Calculated properties

We ran r²SCAN+rVV10+SOC on sodium at the zirconium position (NaZr) in tetragonal intermetallic ZrTiSn (P4/nmm) (site fraction 1/8) and found that its density of states N(E) averaged over approximately E<sub>F</sub> ± 0.4 eV is 0.910 states/eV per atom.